Simulation summary

## Sn₄Sb₃Se (Cmmm, No. 65)
r2SCAN+rVV10 results
states at the Fermi level: 0.36 per eV per atom

## Sr₃ScAs₃ (Cmce, No. 64)
r2SCAN+rVV10 results
formation energy: -1.40 eV per atom